First-principles data

crystal	space group	method	average distance between each Sb atom and its closest neighbour [angstrom]
La6Ni4N6SbP3	Amm2	r²SCAN	2.068